Compound; Symmetry; System; Functional; Remark; Result
thermal ALD of iridium films on Ir(111) from Ir(CH₂CHCH₂)₃, with HCOOH as the second reactant; -; doses: 10 Pa for 2 s then 100 Pa for 10 s, with 5 s purges; a mean-field microkinetic model on optB88-vdW//rev-vdW-DF2 (worse than guessing on published processes); "this model missed its lab check; the precursor already loosens a ligand as it lands; the model has no sink for the precursor's carbon, so any that stays limits growth; no growth of Ir, with solid C favoured; that may be false, as this functional puts deposition too far uphill"; net Ir GPC at 200 °C 0.070 atoms/nm²
OH-terminated amorphous HfO₂ (6.7 OH nm⁻²); -; "reaction MoCl5 → MoCl4* + Cl* at a full inhibitor layer of butanethiol (bound by BuSH + OH* → C4H9S* + H2O; 3.3 per nm²), at a gas pressure of 10 Pa, in a 1.19 nm² simulation cell"; transition-state theory on r2SCAN+rVV10; "not checked against measurements; from a constrained structure, not a true saddle; one patch of a glass that a learned potential made; other bonds change too; the product can fall back, so it assumes a further step that takes 1 s; with estimated vibrations"; "log10 of the site-normalised net rate (s⁻¹) at 250 °C, parallel reactions not considered -7.8; log10 of the site-normalised net rate (s⁻¹) at 400 °C, parallel reactions not considered -8.8; log10 of the site-normalised net rate (s⁻¹) at 550 °C, parallel reactions not considered -9.7"
unsupported 8-cation-layer (101) slab cleaved from ferroelectric o-Hf₀.₅Zr₀.₅O₂ (Pca21); -; c-axis polarization, alternating hafnium and zirconium planes, uptake of 3 H₂O per face, negative face gaining 1 H⁺ from the positive face, both per 37 Å² cell; PBEsol on r2SCAN+rVV10 geometries; not checked against measurements; "E_surf (mean of both faces, relative to the crystal and free H2O at 0 K) -0.19 J m-2; relative energy (references: bulk monoclinic P21/c and free H₂O, 0 K) 0.3 meV per cation; parent bulk phase energy with the monoclinic (P21/c) bulk set to zero 55.2 meV per cation; H₂O adsorption energy per cell relative to the bare film (negative = favorable) -9.295 eV"
BaRhGe₃; I4mm, #107; at the r2SCAN equilibrium geometry; HSE06 + Boltzmann transport with a constant mean free path; "the same calculation in r2SCAN missed its lab check; a component's sign depends on the scattering that is assumed"; "ordinary Hall coefficient R0 at 295 K in a weak field parallel to a (negative for electron-like carriers) 0.470 ×10⁻¹⁰ m³/C; low-field ordinary Hall coefficient RH at 295 K for B ∥ c 2.71 ×10⁻¹⁰ m³/C; orientationally averaged weak-field ordinary Hall coefficient at 295 K 1.22 ×10⁻¹⁰ m³/C"